Relaxed structures from a DFT study of Sn on Ga's site at the As core of the 30° Shockley partial in GaAs (F-43m)

They can include metastable forms and reference structures, such as a clean host or a free molecule. Learned potentials proposed many of the starting structures, and made any amorphous part.

The defect in the dipole's cell (As288Ga287Sn, charge -3), relaxed in r2SCAN:
576
Lattice="21.4436 -19.6645 0.9696 20.3312 19.6645 -0.8532 0 0 16.0337" pbc="T T T"
Ga 12.498 6.925 -0.286
As 12.501 9.404 -0.344
Ga 28.742 10.243 -0.301
As 17.206 6.127 -0.175
As 24.164 6.122 -0.153
Ga 26.469 6.944 -0.211
As 19.494 9.389 -0.162
As 26.443 9.394 -0.218
Ga 14.832 10.213 -0.225
Ga 21.809 10.202 -0.159
As 14.852 12.675 -0.201
Ga 24.116 13.476 -0.156
As 21.925 2.847 -0.07
Ga 17.264 3.671 -0.108
Ga 24.226 3.67 -0.098
Ga 19.521 6.935 -0.147
As 21.807 12.652 -0.126
Ga 17.182 13.485 -0.13
As 24.137 15.915 -0.086
Ga 22.037 0.392 0.042
As 17.233 15.94 -0.045
Ga 19.56 16.774 -0.014
As 12.845 -0.424 0.084
Ga 12.945 -2.873 0.219
Ga 26.859 -2.866 0.242
As 29.297 -6.944 0.42
Ga 10.705 -6.151 0.391
As 10.668 -3.717 0.359
As 31.639 -3.587 0.399
Ga 31.623 -6.07 0.506
As 8.406 -6.992 0.584
Ga 6.083 -2.842 0.719
Ga 33.994 -2.805 0.863
Ga 4.035 0.347 0.944
As 41.182 -0.43 1.112
As 6.264 -0.486 1.186
Ga 38.911 0.413 1.165
As 34.156 -0.362 1.278
As 4.272 2.817 1.265
Ga 6.671 3.526 1.478
Ga 34.496 3.753 1.506
As 6.683 6.039 1.487
As 34.536 6.196 1.529
Ga 9.005 6.906 1.603
Ga 11.332 10.249 1.633
As 32.196 2.996 1.672
As 13.7 6.122 1.741
Ga 29.92 7.002 1.661
As 29.905 9.437 1.675
As 9.348 -0.502 1.835
As 11.433 2.783 1.754
Ga 13.732 3.653 1.821
Ga 27.685 3.68 1.848
As 27.633 6.135 1.784
Ga 16.02 6.938 1.814
As 16.006 9.399 1.792
As 22.971 9.386 1.839
Ga 18.329 10.21 1.84
Ga 25.28 10.208 1.795
As 25.274 12.651 1.824
As 18.446 2.853 1.915
As 25.389 2.852 1.91
Ga 20.752 3.665 1.922
As 20.691 6.119 1.864
Ga 23.001 6.935 1.852
As 18.339 12.666 1.874
Ga 20.659 13.486 1.889
Ga 23.019 16.781 1.948
As 16.284 -0.415 2.049
As 23.222 -0.429 2.05
As 30.039 -0.411 1.954
Ga 18.573 0.4 2.039
Ga 25.519 0.398 2.011
As 20.7 15.938 1.97
Ga 11.594 0.307 2.07
As 18.737 -16.789 2.217
Ga 21.062 -15.969 2.202
As 14.105 -3.691 2.231
As 21.047 -3.694 2.186
Ga 16.395 -2.867 2.176
Ga 23.358 -2.883 2.196
As 21.123 -13.511 2.271
Ga 16.512 -12.667 2.311
Ga 23.452 -12.703 2.302
As 16.511 -10.218 2.323
As 23.464 -10.242 2.314
Ga 18.823 -9.409 2.292
As 18.795 -6.957 2.263
As 25.776 -6.976 2.329
Ga 14.156 -6.137 2.303
Ga 21.108 -6.148 2.261
As 28.051 -3.686 2.292
Ga 30.369 -2.824 2.325
Ga 11.883 -9.411 2.41
Ga 25.794 -9.438 2.379
As 11.858 -6.971 2.388
Ga 28.097 -6.144 2.396
Ga 9.52 -2.844 2.378
Ga 32.165 0.656 2.375
As 30.458 -10.272 2.513
As 32.792 -6.936 2.545
Ga 7.245 -6.171 2.609
As 7.245 -3.752 2.65
Ga 35.132 -6.149 2.762
As 35.18 -3.691 2.846
Ga 37.535 -2.889 2.94
As 2.811 -0.424 2.933
Ga 0.544 0.408 3.031
As 37.774 -0.436 3.153
Ga 35.498 0.368 3.247
As 7.913 2.756 3.545
As 35.623 2.857 3.46
Ga 33.385 7.017 3.546
As 10.203 6.105 3.638
Ga 10.219 3.628 3.694
Ga 31.091 3.852 3.686
As 31.061 6.266 3.67
Ga 12.518 6.948 3.72
As 12.509 9.42 3.665
Ga 28.747 10.228 3.7
Ga 8.265 0.273 3.836
As 28.848 2.862 3.839
As 17.202 6.125 3.833
Ga 26.473 6.949 3.794
As 19.495 9.39 3.845
As 26.442 9.396 3.787
Ga 14.836 10.228 3.784
Ga 21.811 10.207 3.847
As 14.849 12.69 3.81
Ga 24.127 13.485 3.841
As 21.924 2.847 3.936
As 14.947 2.852 3.857
Ga 17.257 3.668 3.898
Ga 24.224 3.666 3.909
As 24.168 6.12 3.853
Ga 19.519 6.935 3.861
As 21.814 12.659 3.879
Ga 17.18 13.492 3.881
As 24.156 15.929 3.914
Ga 15.104 0.398 4.037
Ga 22.05 0.393 4.04
Ga 28.913 0.38 3.979
As 17.227 15.946 3.973
Ga 19.558 16.776 3.99
As 12.83 -0.433 4.088
As 19.753 -0.421 4.053
As 26.63 -0.427 4.058
As 22.206 -16.795 4.198
Ga 17.59 -15.966 4.24
Ga 24.559 -15.989 4.226
As 17.57 -3.687 4.188
As 24.536 -3.707 4.227
Ga 12.939 -2.877 4.236
Ga 19.871 -2.873 4.174
As 17.653 -13.506 4.3
As 24.611 -13.524 4.307
Ga 19.97 -12.694 4.282
As 19.979 -10.235 4.297
Ga 15.353 -9.398 4.332
Ga 22.3 -9.427 4.312
As 15.323 -6.952 4.304
As 22.275 -6.97 4.279
Ga 24.597 -6.164 4.316
Ga 17.628 -6.137 4.262
Ga 26.849 -2.873 4.26
Ga 26.957 -12.736 4.415
As 26.97 -10.26 4.398
As 13.045 -10.208 4.404
As 29.301 -6.945 4.426
Ga 10.702 -6.167 4.406
As 10.666 -3.738 4.351
As 31.653 -3.587 4.404
Ga 29.297 -9.425 4.492
Ga 31.628 -6.072 4.511
As 8.404 -7.004 4.576
Ga 6.133 -2.884 4.693
Ga 34.031 -2.845 4.856
Ga 4.003 0.414 4.935
Ga 32.249 0.653 4.858
As 6.241 -0.453 5.014
As 41.147 -0.425 5.135
Ga 38.866 0.412 5.205
As 34.367 -0.43 5.275
As 4.284 2.863 5.258
Ga 6.672 3.635 5.455
Ga 34.516 3.76 5.479
As 6.672 6.108 5.473
As 34.543 6.201 5.527
As 32.233 2.977 5.635
Ga 9.011 6.914 5.613
Ga 11.333 10.252 5.644
Ga 29.915 7.01 5.701
As 29.903 9.441 5.695
As 11.447 2.823 5.754
Ga 13.752 3.667 5.835
Ga 27.677 3.684 5.826
As 13.704 6.131 5.752
As 27.628 6.139 5.793
Ga 16.024 6.943 5.823
As 16.008 9.401 5.797
As 22.971 9.385 5.845
Ga 18.33 10.209 5.847
Ga 25.28 10.207 5.802
As 25.272 12.651 5.828
As 30.24 -0.353 5.949
As 18.446 2.853 5.921
As 25.383 2.852 5.919
Ga 20.753 3.665 5.93
As 20.692 6.119 5.871
Ga 23.002 6.934 5.856
As 18.342 12.664 5.878
Ga 20.661 13.486 5.891
Ga 23.022 16.778 5.934
As 9.399 -0.46 6.007
Ga 18.583 0.4 6.043
Ga 25.483 0.397 6.045
As 20.704 15.937 5.969
As 16.294 -0.417 6.052
As 23.197 -0.432 6.069
Ga 11.658 0.38 6.082
As 18.73 -16.789 6.231
Ga 21.06 -15.972 6.214
As 14.114 -3.698 6.235
As 21.041 -3.695 6.195
Ga 16.401 -2.868 6.183
Ga 23.351 -2.884 6.206
As 21.123 -13.513 6.282
Ga 16.516 -12.663 6.315
Ga 23.457 -12.709 6.313
As 16.511 -10.214 6.33
As 23.468 -10.246 6.324
Ga 18.823 -9.408 6.301
As 18.793 -6.956 6.271
As 25.786 -6.977 6.339
Ga 14.16 -6.142 6.311
Ga 21.104 -6.148 6.27
As 28.074 -3.668 6.297
Ga 9.511 -2.88 6.342
Ga 30.397 -2.787 6.324
Ga 11.884 -9.415 6.424
Ga 25.801 -9.446 6.392
As 11.863 -6.978 6.399
Ga 28.108 -6.133 6.402
As 30.461 -10.267 6.525
As 32.79 -6.934 6.557
Ga 7.248 -6.189 6.598
As 7.246 -3.767 6.645
Ga 35.127 -6.147 6.781
As 35.166 -3.687 6.88
As 2.833 -0.428 6.926
Ga 37.515 -2.876 6.955
Ga 0.569 0.408 7.019
As 37.691 -0.416 7.2
Ga 7.373 0.263 7.19
Ga 35.403 0.45 7.331
As 7.807 2.739 7.466
As 35.603 2.908 7.478
As 10.175 6.052 7.647
Ga 33.384 6.995 7.553
Ga 10.178 3.548 7.705
Ga 31.091 3.73 7.672
As 31.081 6.18 7.668
Ga 12.495 6.921 7.73
As 12.5 9.401 7.673
Ga 28.743 10.239 7.707
As 28.819 2.883 7.838
As 17.205 6.127 7.841
Ga 26.469 6.943 7.805
As 26.442 9.393 7.794
Ga 14.83 10.212 7.791
As 14.851 12.674 7.815
Ga 24.115 13.475 7.843
Ga 28.996 0.438 7.912
As 21.925 2.846 7.946
As 14.956 2.854 7.867
Ga 17.263 3.67 7.908
Ga 24.225 3.669 7.918
As 24.164 6.121 7.862
Ga 19.521 6.934 7.869
As 19.494 9.388 7.854
Ga 21.808 10.201 7.854
As 21.806 12.651 7.886
Ga 17.182 13.485 7.883
As 24.138 15.913 7.914
As 26.697 -0.416 8.034
Ga 15.118 0.4 8.037
As 17.232 15.94 7.967
Ga 19.56 16.773 7.986
As 12.846 -0.425 8.096
As 19.743 -0.422 8.068
Ga 22.036 0.392 8.058
As 22.219 -16.796 8.205
Ga 24.576 -15.996 8.245
As 17.566 -3.689 8.199
As 24.543 -3.699 8.231
Ga 12.943 -2.874 8.226
Ga 19.867 -2.875 8.185
Ga 17.589 -15.959 8.252
As 17.65 -13.5 8.31
As 24.617 -13.53 8.322
Ga 19.968 -12.691 8.289
As 19.98 -10.232 8.304
Ga 15.35 -9.405 8.342
Ga 22.3 -9.424 8.318
As 15.321 -6.958 8.315
As 22.278 -6.966 8.284
Ga 24.6 -6.158 8.32
Ga 17.625 -6.14 8.272
As 10.667 -3.719 8.346
Ga 26.859 -2.866 8.26
Ga 26.967 -12.754 8.447
As 26.972 -10.272 8.418
As 13.043 -10.226 8.413
As 29.297 -6.944 8.437
Ga 10.706 -6.152 8.405
As 31.639 -3.587 8.416
Ga 29.295 -9.423 8.501
Ga 31.623 -6.07 8.522
As 8.407 -6.997 8.577
Ga 6.082 -2.84 8.627
Ga 33.994 -2.805 8.879
Ga 4.044 0.336 8.947
As 41.182 -0.43 9.122
As 6.272 -0.504 9.19
Ga 38.911 0.412 9.18
As 34.156 -0.362 9.294
As 4.274 2.809 9.281
Ga 6.671 3.522 9.479
Ga 34.496 3.753 9.522
As 6.684 6.035 9.501
As 34.535 6.196 9.546
Ga 9.005 6.904 9.617
Ga 11.332 10.248 9.649
As 32.196 2.997 9.69
Ga 29.92 7.002 9.677
As 29.904 9.438 9.688
As 9.355 -0.501 9.842
As 11.433 2.784 9.767
Ga 13.732 3.653 9.835
As 13.7 6.122 9.758
As 27.633 6.135 9.8
Ga 16.02 6.937 9.83
As 16.005 9.398 9.808
Ga 25.279 10.196 9.809
As 25.268 12.642 9.829
As 18.446 2.853 9.931
As 25.389 2.852 9.927
Ga 20.752 3.664 9.938
Ga 27.685 3.679 9.864
As 20.69 6.118 9.88
Ga 23 6.932 9.868
As 22.968 9.382 9.854
Ga 18.328 10.208 9.855
As 18.336 12.665 9.889
Ga 20.657 13.481 9.898
Ga 22.991 16.787 9.917
As 30.039 -0.411 9.971
Ga 25.519 0.398 10.028
As 20.684 15.935 9.98
As 16.284 -0.416 10.066
As 23.222 -0.429 10.067
Ga 11.603 0.31 10.083
Ga 18.574 0.4 10.056
As 18.738 -16.789 10.233
Ga 21.063 -15.97 10.214
As 14.102 -3.691 10.243
As 21.046 -3.694 10.203
Ga 16.394 -2.867 10.192
Ga 23.357 -2.883 10.213
As 21.123 -13.512 10.287
Ga 16.512 -12.667 10.328
Ga 23.452 -12.703 10.315
As 16.511 -10.218 10.34
As 23.464 -10.243 10.33
Ga 18.823 -9.409 10.309
As 18.795 -6.957 10.28
As 25.776 -6.977 10.346
Ga 14.158 -6.137 10.319
Ga 21.108 -6.148 10.278
As 28.051 -3.686 10.309
Ga 30.369 -2.824 10.342
Ga 11.883 -9.413 10.426
Ga 25.794 -9.439 10.395
As 11.859 -6.973 10.401
Ga 28.097 -6.144 10.413
Ga 9.579 -2.836 10.377
Ga 32.165 0.656 10.391
As 30.458 -10.273 10.529
As 7.303 -3.803 10.525
As 32.792 -6.936 10.562
Ga 7.253 -6.229 10.612
Ga 35.132 -6.15 10.778
As 35.181 -3.691 10.862
As 2.806 -0.423 10.938
Ga 37.536 -2.889 10.954
Ga 0.536 0.408 11.043
As 37.774 -0.436 11.168
Ga 35.498 0.368 11.263
As 35.623 2.858 11.476
As 7.924 2.773 11.558
Ga 33.384 7.017 11.563
Ga 10.231 3.638 11.71
Ga 31.091 3.853 11.703
As 10.206 6.111 11.655
As 31.06 6.267 11.687
Ga 12.521 6.951 11.737
As 12.51 9.422 11.681
Ga 28.749 10.218 11.718
Ga 8.318 0.305 11.848
As 17.201 6.124 11.85
Ga 26.473 6.946 11.812
As 26.442 9.394 11.804
Ga 14.837 10.228 11.8
As 14.849 12.69 11.826
As 14.946 2.852 11.873
As 28.848 2.862 11.856
Ga 17.257 3.667 11.915
Ga 24.224 3.665 11.926
As 24.168 6.119 11.87
Ga 19.517 6.931 11.877
As 19.491 9.386 11.862
Ga 21.807 10.195 11.864
As 21.8 12.648 11.896
Ga 24.121 13.429 11.857
Ga 17.18 13.492 11.898
As 24.028 15.886 11.933
Ga 28.913 0.38 11.996
As 21.924 2.846 11.953
As 17.225 15.947 11.989
Ga 19.553 16.779 12.007
As 12.833 -0.432 12.105
As 19.753 -0.421 12.07
As 26.63 -0.427 12.075
Ga 15.108 0.398 12.054
Ga 22.05 0.393 12.057
As 22.204 -16.795 12.214
Ga 24.557 -15.986 12.234
As 17.568 -3.686 12.204
As 24.536 -3.707 12.244
Ga 19.869 -2.873 12.19
Ga 17.59 -15.966 12.255
As 17.653 -13.506 12.317
As 24.61 -13.523 12.321
Ga 19.97 -12.694 12.297
As 19.979 -10.235 12.313
Ga 15.353 -9.398 12.349
Ga 22.3 -9.428 12.328
As 15.323 -6.952 12.321
As 22.275 -6.97 12.295
Ga 24.597 -6.164 12.333
Ga 17.628 -6.137 12.279
Ga 12.948 -2.877 12.253
Ga 26.849 -2.873 12.277
Ga 26.958 -12.738 12.429
As 26.97 -10.262 12.415
As 13.045 -10.208 12.421
As 29.301 -6.946 12.443
Ga 10.712 -6.173 12.423
As 10.674 -3.743 12.369
As 31.654 -3.587 12.421
Ga 29.297 -9.426 12.508
Ga 31.628 -6.072 12.528
As 8.411 -7.01 12.595
Sn 6.141 -2.872 12.688
Ga 34.032 -2.845 12.873
Ga 32.249 0.653 12.875
As 6.245 -0.302 13.047
Ga 3.95 0.436 12.951
As 41.146 -0.424 13.152
Ga 38.863 0.412 13.221
As 34.368 -0.43 13.292
As 4.276 2.876 13.276
Ga 6.676 3.636 13.474
Ga 34.516 3.76 13.495
As 6.672 6.108 13.491
As 34.543 6.201 13.544
Ga 9.012 6.915 13.63
As 32.233 2.978 13.652
Ga 29.915 7.011 13.72
As 29.903 9.444 13.718
Ga 11.334 10.252 13.661
As 11.45 2.827 13.774
Ga 27.677 3.684 13.843
As 13.705 6.132 13.769
As 27.628 6.139 13.811
Ga 16.025 6.943 13.841
As 16.007 9.402 13.815
Ga 25.282 10.199 13.822
As 18.446 2.853 13.938
As 25.383 2.852 13.936
Ga 13.756 3.668 13.853
Ga 20.753 3.664 13.947
As 20.692 6.118 13.888
Ga 23.002 6.933 13.874
As 22.97 9.384 13.864
Ga 18.33 10.208 13.865
As 25.269 12.647 13.855
As 18.34 12.663 13.896
Ga 20.66 13.481 13.916
As 9.404 -0.458 14.027
As 30.24 -0.353 13.966
As 20.687 15.935 13.993
Ga 22.993 16.792 14.001
As 16.295 -0.417 14.07
As 23.197 -0.431 14.086
Ga 11.669 0.385 14.1
Ga 18.583 0.4 14.06
Ga 25.483 0.397 14.062
As 18.729 -16.789 14.247
Ga 21.059 -15.971 14.23
As 21.041 -3.695 14.212
Ga 16.401 -2.868 14.201
Ga 23.351 -2.883 14.223
As 21.123 -13.512 14.298
Ga 16.516 -12.663 14.331
Ga 23.456 -12.708 14.328
As 16.512 -10.215 14.346
As 23.468 -10.245 14.34
Ga 18.823 -9.408 14.317
As 18.793 -6.956 14.288
Ga 14.162 -6.143 14.329
Ga 21.105 -6.148 14.287
As 14.113 -3.698 14.257
As 28.075 -3.668 14.313
Ga 30.397 -2.787 14.34
Ga 11.884 -9.416 14.442
Ga 25.801 -9.447 14.408
As 11.864 -6.979 14.42
As 25.787 -6.978 14.355
Ga 28.108 -6.133 14.418
Ga 9.558 -2.877 14.375
As 30.461 -10.266 14.542
As 32.79 -6.934 14.574
Ga 7.255 -6.23 14.625
Ga 35.128 -6.147 14.798
As 7.307 -3.798 14.783
As 35.167 -3.687 14.897
Ga 37.517 -2.876 14.975
As 2.826 -0.42 14.953
Ga 0.557 0.412 15.04
As 37.691 -0.416 15.218
Ga 7.433 0.292 15.274
Ga 35.403 0.449 15.349
As 7.818 2.764 15.494
As 35.604 2.908 15.495
Ga 33.385 6.995 15.57
Ga 10.191 3.559 15.73
Ga 31.091 3.73 15.689
As 10.178 6.059 15.666
As 31.081 6.179 15.686
Ga 28.996 0.438 15.929
As 14.957 2.855 15.886
As 28.819 2.883 15.855
As 19.744 -0.422 16.085
As 26.698 -0.416 16.051
Ga 15.118 0.401 16.055
As 22.215 -16.794 16.223
As 17.567 -3.689 16.217
As 24.543 -3.699 16.248
Ga 19.868 -2.875 16.202
Ga 17.589 -15.959 16.269
Ga 24.571 -15.988 16.269
As 17.65 -13.5 16.327
As 24.616 -13.525 16.339
Ga 19.968 -12.691 16.307
As 19.98 -10.233 16.321
Ga 22.301 -9.424 16.335
As 15.321 -6.958 16.333
As 22.279 -6.966 16.301
Ga 24.601 -6.158 16.336
Ga 17.626 -6.14 16.289
As 26.972 -10.272 16.435
As 13.044 -10.226 16.431
Ga 15.35 -9.406 16.359
Ga 26.966 -12.753 16.466
Ga 29.295 -9.422 16.519
